At the HSE06 hybrid DFT level, ZnPd$_6$Ta (space group P4/mmm) shows a density of electronic states g(E) within roughly 0.2 eV on either side of the Fermi level of 0.205 states/eV per atom, a G$_H$ of 84.19 GPa, an E$_{Hill}$ of 218.8 GPa, an elastic constant C$_{11}$ of 269.6 GPa, an elastic constant C$_{12}$ of 146.6 GPa and an elastic constant C$_{13}$ of 140.2 GPa. According to r²SCAN+D3(BJ), C$_4$N$_5$S$_3$ (space group P$\bar{1}$) (3 GPa) has a distance from S to its farthest first-shell neighbor of 1.719 angstrom and a ΔV/V$_0$ of -11.28 %. At the SevenNet-0 (machine-learned potential) level, USb$_2$ (space group P4/nmm) (+1.5% axial strain along [100] at fixed cross-section) shows an E$_{strained}$ − E$_{unstrained}$ of 1.931 meV/atom and a uniaxial stress (tension positive) of 1.508 GPa. At the MS1 level, C$_8$H$_8$Br$_4$ (space group P2$_1$/c) (remark: doubtful) shows an average electron effective mass of 2.39 m_0.